DFT results

Within r2SCAN+rVV10, La3Pt3Bi4 intermetallic (I-43d) is found to have a net magnetic moment μ of 0.00 μB/atom.
Yb2MgF6 (ytterbium magnesium fluoride) (P2_1/c) was studied in DFT-r2SCAN, where its net magnetic moment μ equals 0.00 μB/atom.
BaPr4Pt5 intermetallic (Cmcm) was studied in r2SCAN+rVV10 (remark: 4f moments left out), where its net magnetic moment μ equals 0.00 μB/atom.
TlAuTe2 (thallium gold telluride) (C2/m) was studied in r2SCAN+rVV10, where its net magnetic moment μ equals 0.00 μB/atom.
Within DFT-r2SCAN, Zn7Nb2N8 (zinc niobium nitride) (F-43m) is found to have a net magnetic moment μ of 0.00 μB/atom.
perovskite manganese titanate was studied in DFT-r2SCAN, where its net magnetic moment μ equals 0.00 μB/atom.
Within DFT-PBEsol, ZrBeB (zirconium beryllium boride) (P-6m2) is found to have a net magnetic moment μ of 0.00 μB/atom.
L12 HfPt3 (Pm-3m) was studied in DFT-r2SCAN, where its net magnetic moment μ equals 0.00 μB/atom.
Within DFT-r2SCAN, Ti4MoB2 (titanium molybdenum boride) (P2/m) is found to have a net magnetic moment μ of 0.00 μB/atom.
IrTe2 (P-3m1) was studied in r2SCAN+D4, where its net magnetic moment μ equals 0.00 μB/atom.
YB7O12 (P-3) was studied in DFT-r2SCAN, where its net magnetic moment μ equals 0.00 μB/atom.
IrAsTe (P2_13) was studied in DFT-r2SCAN, where its net magnetic moment μ equals 0.00 μB/atom.
Mn3SeS2 (Imm2) was studied in HSE06+D3, where its net magnetic moment μ equals 0.00 μB/atom.
YRh2Si (yttrium rhodium silicide) (R-3m) was studied in r2SCAN+rVV10, where its net magnetic moment μ equals 0.00 μB/atom.
Within r2SCAN+rVV10, RbSrAu2Sb2 (P-3m1) is found to have a net magnetic moment μ of 0.00 μB/atom.
CdIBr (C2/m) was studied in r2SCAN+rVV10, where its net magnetic moment μ equals 0.00 μB/atom.